Calculated properties

Within DFT (r2SCAN), tetragonal Ti3Hf2Si4 [P41212, #92] is found to have a shear elastic modulus of 110 GPa and an elastic modulus of 268 GPa.
A (001) slab of tetragonal In2AgAsTe2 [I-4m2, #119] was studied in r2SCAN+rVV10, where its electron affinity at the semilocal level equals 4.73 eV and its ionization potential (semilocal DFT) equals 4.85 eV.
paraelectric lithium metaniobate [R-3c, #167] was studied in r2SCAN+rVV10, where its ρ equals 4.66 g/cm³, its energy relative to competing phases equals 33 meV per atom and its cohesive energy equals 6.19 eV per atom. Experiment gives LiNbO3 (R3c) a density of 4.7 g/cm³ (single crystal, Li-deficient).
Within r2SCAN+rVV10, tetragonal Bi2InSr [P4/mmm, #123] is found to have a mean atomic volume of 31 Å³/atom.